First-principles data

Crystal	Space group	System	Functional	Remark	Effective mass of electrons [m_0]	observed
C5H12N2S	#14	-	MS0	doubtful	3.32	-
Ag3PSe4	Pmn21	+3% biaxial strain in the (001) plane, other dimensions held	r2SCAN	-	0.17	-
XeC2O4F2	#12	under 1.5 GPa pressure	HSE06+D3(BJ)	-	2.02	-
SnGe3Se3Te	#6	biaxially strained by +1.2% in the (001) plane	rev-vdW-DF2	-	0.23	-
Li2CdGeS3Se	Cm	-	BLYP	-	0.24	-
21R-carborundum	-	under 8 GPa pressure	GFN1-xTB (tight binding)	-	0.58	SiC (phase not stated) at ambient pressure: electron mass 0.6 m_e (mean value)
strontium astatide	#164	-	LDA	-	0.21	-
BaCa4Te3Se2	#8	-	r2SCAN+D4	doubtful	0.39	-
BeZn3S2Se2	#160	-	HLE16	-	0.27	-
magnesium metagermanate	#146	-3.6% (0001) biaxial strain, out-of-plane dimension fixed	PBEsol	-	0.35	-
C12O12Ru4S4	#217	under 1.5 GPa pressure	r2SCAN+rVV10	-	2.78	-
CdBi2O4	#12	-	HISS	doubtful	0.80	-